Computed values

the relaxation of a second structure type (r2SCAN) predicts that CaSnN2 (space group R-3m) has a DFT bandgap difference (chalcopyrite minus original structure) of -0.45 eV and a relative volume change on going to the chalcopyrite phase of 20.8 %.